Computed values

At the r2SCAN meta-GGA level, the P_In–P_In pair in InP (indium phosphide) (charge 0, C1 symmetry, atom: the defect's P with the longer distance to its nearest P, with 3 P as neighbours) (remark: further local modes may be missing) shows a highest local vibrational mode (LVM) frequency with only this atom allowed to move of 295 1/cm, a single-atom vibrational frequency along the axis of intermediate stiffness with all other atoms frozen of 286 1/cm and a lowest vibrational wavenumber from the single-atom partial Hessian (all other atoms frozen) of 244 1/cm. According to PBEsol on HSE06 geometries, the C_O–Sc_Hf pair in HfZrO₄ (hafnium zirconium oxide) (space group Pc) (polar orthorhombic phase, Hf and Zr in alternate (001) planes, charge 0, spin 1/2, on the O site with 2 Hf and 1 Zr at a mean 2.11 Å, about C1 symmetry, nucleus: Zr with 6 O at 2.04 to 2.34 Å and 1 C at 2.36 Å, 2.36 Å from the atom with the most spin) (remark: this charge is never the stable one) has a ⁹¹Zr quadrupole coupling constant CQ of -38.2 MHz and a Voronoi spin population of the atom of 0.070 electrons. At the r²SCAN ΔSCF level, a Hf atom (bonded to 4 O at 1.94 to 2.16 Å and 1 N at 2.02 Å; 2.0 Å from the defect's centre; 2.9 Å into the monoclinic HfO2(001) from the electrode's outer plane) at an O vacancy (2.0 Å into the monoclinic HfO2(001) from the electrode's outer plane) in a stack of monoclinic HfO₂(001) slab confined between the (001) faces of two TaN electrodes (remark: atoms' shifts narrowly missed their lab check; one small model of the interface; the stack has a lower, rebuilt form; atoms move off their sites; without the defect, a final state screened by an electron from the metal, up to 1 eV under the poorly screened one; a final state screened by an electron from the metal, up to 1 eV under the poorly screened one; the frozen core made Hf's shifts 21% too large in test molecules) shows a Hf 4f CLS vs. the same atom with the defect absent of -0.19 eV. According to LC-ωPBE-D3(BJ)/SMD//B3LYP-D4, the aqueous oxidation of the Ge-Si bond of Ge(SiH3)2(OH)-SiH3 (a cluster model of SiGe) by H2O2 with NH3 (3 further explicit waters, etchant at 1 mol/L, its parts already together, multistep oxidation) (remark: this method missed its lab check; ωB97M-V's barriers for Ge and SiGe are far above those from measured etch rates) has a free energy of activation ΔG_act (25 °C, max. rise from reactants or any prior minimum) of 80.2 kJ mol⁻¹ and a decadic logarithm of the Eyring–Polanyi rate per bond in s⁻¹ at 25 °C with the pre-formed etchant complex at 1 mol dm⁻³ of -1.3.